{"compound": "Mo(C6H6)2(ads) on clean Mo(110)", "system": "molecular adsorption, coverage 0.89 nm⁻²", "method": "r2SCAN+rVV10", "remark": "partly dissociated, with a bond stretched by over 18%; at best metastable, as a reacted form is lower in r2SCAN+rVV10", "distortion energy of the surface on adsorption [eV]": 0.62, "energy cost of distorting the adsorbate from its free geometry to its adsorbed geometry [eV]": 6.33, "interaction term of the adsorption energy, with adsorbate and surface in their deformed geometries [eV]": -10.30, "nonlocal dispersion contribution to the adsorption energy [eV]": -1.21}
{"compound": "wurtzite zinc(II) oxide", "space_group": "No. 186", "system": "Mo atom occupying a Zn lattice site, charge +4, atom: Zn with 4 O at 1.90 to 2.37 Å, 3.3 Å from the defect", "method": "HSE06 ΔSCF on r2SCAN geometries", "remark": "such values missed their lab check, which had only other elements", "Zn 2p binding energy shift with respect to the pristine bulk [eV]": 2.15}
{"compound": "amorphous InGaZnO4 cooled from the melt at 3 K/ps", "system": "O atom (bonded to 3 In and 1 Ga; 3.37 Å from the defect) at interstitial H (charge -1; as H on metal; nearest metals In at 1.7 Å, Zn at 2.5 Å, Ga at 2.7 Å, Ga at 2.7 Å and Ga at 3.6 Å)", "method": "DFT-r2SCAN", "remark": "such values missed their lab check; a learned potential made the glass; usually not the lowest form at this charge; includes a lasting rearrangement of the glass", "C_Q(¹⁷O) [MHz]": 2.90, "η (EFG)": 0.75}
{"compound": "cubic aluminium", "space_group": "No. 225", "system": "free-standing (111) slab, 0.69 nm thick,, slab of 3 atomic layers, ordered Cl adlayer (7.3 atoms/nm²) on the top surface", "method": "DFT-r2SCAN", "remark": "partly reconstructed from the ideal cut", "relaxed interlayer spacing d_1,2 (layers numbered from the top) [Å]": 2.386, "relaxed interlayer spacing d_2,3 (layers numbered from the top) [Å]": 2.431}
{"compound": "CH3Cl adsorbed on Ru/Si-terminated CsCl-type RuSi(110)", "method": "optB88-vdW//rev-vdW-DF2", "remark": "the same calculation in rev-vdW-DF2 missed its lab check on binding energies", "ΔG of adsorption at 200 °C and a pressure of 10 Pa, harmonic adsorbate model [eV]": 0.61, "ΔG of adsorption at 300 °C and a pressure of 10 Pa, harmonic adsorbate model [eV]": 0.82, "ΔG of adsorption at 400 °C and a pressure of 10 Pa, harmonic adsorbate model [eV]": 1.03}
{"compound": "Rh(acac)2* + O* → Rh(CH3C(O)CHC(CH2)O)(acac)* + OH* on Rh(111)", "system": "acac: acetylacetonate", "method": "harmonic transition-state theory on r2SCAN+rVV10//rev-vdW-DF2", "remark": "the same calculation in rev-vdW-DF2 missed its lab check on barriers; the slab's lower magnetic state isn't used", "log10 of the site-normalized forward rate constant in s⁻¹ at unit coverages, 200 °C": 3.6, "log10 of the site-normalized forward rate constant in s⁻¹ at unit coverages, 300 °C": 5.3, "log10 of the site-normalized forward rate constant in s⁻¹ at unit coverages, 400 °C": 6.4, "log₁₀(k_−1/s⁻¹), reverse step, per site with θ = 1 for each reacting adsorbate, T = 300 °C": 2.6}
{"compound": "gaseous HfCl2", "method": "PBE0-D3(BJ)", "Hf-Cl internuclear separation (center-ligand) [Å]": 2.312, "IAO atomic charge at the Hf centre [e]": 0.71, "Bader partial charge on the Hf centre [e]": 1.37}
{"compound": "clean W(110)", "system": "reaction HfCp(NMe2)3 → C11H22HfN3* + H* (by C-H scission; HfCp(NMe2)3 = (cyclopentadienyl)tris(dimethylamido)hafnium) at a full inhibitor layer of butylamine (bound by BuNH2 → C4H10N* + ½ H2; 6.1 per nm²), 10 Pa gas pressure, 1.48 nm² cell", "method": "transition-state theory on optB88-vdW//r2SCAN+rVV10", "remark": "not checked against measurements; from a constrained structure, not a true saddle; the inhibitors move aside, over an unknown barrier; with estimated vibrations", "Arrhenius activation energy of the reaction from the adsorbed state at 250 °C [eV]": 8.16, "log10 of the first-order rate constant for reaction of the adsorbed species, in s⁻¹, at 250 °C": -70.4, "decadic logarithm of the reaction probability per incident molecule at 250 °C": -82.9}